Simulation summary

NiWF6 (R-3, No. 148) | PBEsol+SOC | maximum site-projected spin moment: 1.413 Bohr magnetons | magnitude of the largest atomic orbital magnetic moment: 0.299 Bohr magnetons
MgMn3SeSTe2 (Pm) | mBJ (remark: not the ground state) | maximum site-projected spin moment: 4.305 Bohr magnetons